According to r2SCAN, Tm3GaN in Pm-3m has a theoretical density of 9.91 g cm⁻³, a formation energy with respect to competing phases of -5 meV/atom and an electronic DOS g(EF) of 0.34 per eV per atom.
According to r2SCAN, CaPbTeO6 in P312 has a theoretical density of 6.19 g cm⁻³, a formation energy with respect to competing phases of 7 meV/atom and a cohesive energy of 4.32 eV per atom.
According to r2SCAN+rVV10, Nb2PdSe6 in C2/m has a theoretical density of 6.36 g cm⁻³, a formation energy with respect to competing phases of -4 meV/atom, a cohesive energy of 4.61 eV per atom and an electronic DOS g(EF) of 0.17 per eV per atom.
At the r2SCAN level, ε-tantalum(III) nitride in P-62m shows a theoretical density of 14.25 g cm⁻³, a formation energy with respect to competing phases of -107 meV/atom, a cohesive energy of 7.69 eV per atom and an electronic DOS g(EF) of 0.08 per eV per atom. Measurements on it find a density of 13800 kg/m³ (ε, hexagonal) and a cohesive energy of 7.8 eV per atom (hexagonal, atomization enthalpy at 298 K, thermochemical cycle).
At the r2SCAN+U level, BaNiO3 (barium nickel trioxide) in P63cm shows a theoretical density of 6.12 g cm⁻³ and a formation energy with respect to competing phases of -69 meV/atom.
According to r2SCAN+rVV10, Al2C4As2N2H16S7 in C2/c has a theoretical density of 2.02 g cm⁻³, a formation energy with respect to competing phases of 22 meV/atom and a cohesive energy of 3.82 eV per atom.
At the r2SCAN level, Hf2Sn in Pnma shows a theoretical density of 12.25 g cm⁻³, a formation energy with respect to competing phases of 28 meV/atom, a cohesive energy of 5.69 eV per atom and an electronic DOS g(EF) of 0.65 per eV per atom.
At the r2SCAN level, sodalite-type Sr4Al6WO16 in I-43m shows a theoretical density of 3.65 g cm⁻³, a formation energy with respect to competing phases of 22 meV/atom and a cohesive energy of 6.25 eV per atom.
According to r2SCAN, Sc2SnTe4 in C2/m has a theoretical density of 5.26 g cm⁻³, a formation energy with respect to competing phases of 35 meV/atom and a cohesive energy of 3.98 eV per atom.
At the r2SCAN level, CaAu2O4 in I41/a shows a theoretical density of 9.09 g cm⁻³, a formation energy with respect to competing phases of -215 meV/atom and a cohesive energy of 4.14 eV per atom.
According to r2SCAN, LaRhCd3 in P21/m has a theoretical density of 8.50 g cm⁻³, a formation energy with respect to competing phases of 27 meV/atom, a cohesive energy of 2.96 eV per atom and an electronic DOS g(EF) of 0.39 per eV per atom.
According to r2SCAN, BaAl2Sb2O7 in R32 has a theoretical density of 4.39 g cm⁻³, a formation energy with respect to competing phases of 2 meV/atom and a cohesive energy of 5.40 eV per atom.
At the r2SCAN level, Y2WO6 (yttrium oxytungstate) in P2/c shows a theoretical density of 6.79 g cm⁻³, a formation energy with respect to competing phases of -52 meV/atom and a cohesive energy of 7.02 eV per atom. When Y2WO6 (P21/m) is measured, the density is 6630 kg/m³.
At the r2SCAN level, LaSc4Pd5 in P4/mmm shows a theoretical density of 7.42 g cm⁻³, a formation energy with respect to competing phases of 18 meV/atom, a cohesive energy of 4.93 eV per atom and an electronic DOS g(EF) of 0.52 per eV per atom.
According to r2SCAN, Ba6HfO8 in Fm-3m has a theoretical density of 6.02 g cm⁻³, a formation energy with respect to competing phases of 67 meV/atom and a cohesive energy of 5.76 eV per atom.
According to r2SCAN+rVV10, LaBi3Te6 in R3m has a theoretical density of 7.04 g cm⁻³, a formation energy with respect to competing phases of 50 meV/atom and a cohesive energy of 3.29 eV per atom.